Calculated properties

## triclinic SnMoSe₅ in P1
r2SCAN+rVV10 results
calculated electronic band gap: 0.32 eV

## monoclinic NaFeSe₂ in C2/c
HSE results
calculated electronic band gap: 1.68 eV

## cubic PtCd in P2₁3
HSE results
calculated electronic band gap: 0.00 eV

## orthorhombic Nb₄O₅ in Cmmm
HSE results
calculated electronic band gap: 0.00 eV